Calculations on CdO$_6$Zn$_5$ (space group Cm) (-1.2% (100) biaxial strain) with LDA yield an average in-plane normal stress (+ tensile, − compressive) of -2.627 GPa.